barium samarium indium telluride (Ba2SmInTe5) (space group Cmc2_1) by r²SCAN+rVV10 → electron mass (along a) 0.15 m_e, electron mass (along c) 0.26 m_e, electron mass (along b) 1.0 m_e